Computed values

PBEsol+DMFT run on trigonal titanium tantalum aluminum carbide TiTa5Al2C4 [#164], Si replacing C (next to 3 Ta and 3 Ti), doped with 25% silicon finished: maximum long-time d-shell magnetic moment in the paramagnetic phase = 0.080 μB, maximum equal-time d-shell moment = 1.560 μB
PBEsol+DMFT run on cubic CaSiO3 perovskite, Ti replacing Ca, 1 out of 8 finished: maximum long-time d-shell magnetic moment in the paramagnetic phase = 1.946 μB, maximum equal-time d-shell moment = 2.017 μB
PBEsol+DMFT run on Ti3WRu2, (110) film, about 9 Å thick, with Ir for the outermost Ru finished: maximum long-time d-shell magnetic moment in the paramagnetic phase = 0.121 μB, maximum equal-time d-shell moment = 1.589 μB, quasiparticle mass renormalization = 1.090
PBEsol+DMFT run on tetragonal Hf-Co-Al compound HfCoAl2 [#123] finished: maximum long-time d-shell magnetic moment in the paramagnetic phase = 0.303 μB, maximum equal-time d-shell moment = 1.357 μB
PBEsol+DMFT run on trigonal vanadium molybdenum tantalum sulfide VMo2TaS8 [#156] finished: maximum long-time d-shell magnetic moment in the paramagnetic phase = 0.500 μB, maximum equal-time d-shell moment = 1.820 μB
PBEsol+DMFT run on monoclinic calcium manganese fluoride CaMnF6 [#12] finished: maximum long-time d-shell magnetic moment in the paramagnetic phase = 2.945 μB, maximum equal-time d-shell moment = 3.093 μB
PBEsol+DMFT run on cubic hafnium cobalt germanide Hf4Co7Ge6 [#229], As replacing Co (6-fold site), 1 out of 14 finished: maximum long-time d-shell magnetic moment in the paramagnetic phase = 0.252 μB, maximum equal-time d-shell moment = 1.440 μB
PBEsol+DMFT run on Zr3VTe8 [R-3m], sheet, 2 layers finished: maximum long-time d-shell magnetic moment in the paramagnetic phase = 1.985 μB, maximum equal-time d-shell moment = 2.520 μB, quasiparticle mass renormalization = 2.777
PBEsol+DMFT run on hexagonal AuMn4C2As [#187], Fe replacing Mn (site 1 of 2), 1 out of 16 finished: maximum long-time d-shell magnetic moment in the paramagnetic phase = 2.528 μB, maximum equal-time d-shell moment = 2.951 μB
PBEsol+DMFT run on CrSnO2 [R-3m], F substituting for O, 1 in 14 finished: maximum long-time d-shell magnetic moment in the paramagnetic phase = 2.940 μB, maximum equal-time d-shell moment = 3.072 μB
PBEsol+DMFT run on tetragonal Co-Ni-Ag compound Co2NiAg [#139] finished: maximum long-time d-shell magnetic moment in the paramagnetic phase = 1.454 μB, maximum equal-time d-shell moment = 1.798 μB, quasiparticle mass renormalization = 5.614
PBEsol+DMFT run on fcc Fe [#225] finished: maximum long-time d-shell magnetic moment in the paramagnetic phase = 1.636 μB, maximum equal-time d-shell moment = 2.351 μB
PBEsol+DMFT run on tetragonal vanadium palladium sulfide V4PdS8 [#119], neutral S monovacancy (4-fold site), 26-site supercell finished: maximum long-time d-shell magnetic moment in the paramagnetic phase = 1.084 μB, maximum equal-time d-shell moment = 2.046 μB
PBEsol+DMFT run on orthorhombic tungsten molybdenum niobium carbide WMo2NbC4 [#44] finished: maximum long-time d-shell magnetic moment in the paramagnetic phase = 0.101 μB, maximum equal-time d-shell moment = 1.705 μB, quasiparticle mass renormalization = 1.046
PBEsol+DMFT run on C15 NbCr2 [Fd-3m], Ag substituting for Nb, 1 in 8 finished: maximum long-time d-shell magnetic moment in the paramagnetic phase = 0.242 μB, maximum equal-time d-shell moment = 2.021 μB
PBEsol+DMFT run on orthorhombic Ti-Ta-Mo compound Ti3TaMo8(001) surface [#71], thickness t = 4.8 Å finished: maximum long-time d-shell magnetic moment in the paramagnetic phase = 0.317 μB, maximum equal-time d-shell moment = 1.893 μB, quasiparticle mass renormalization = 1.226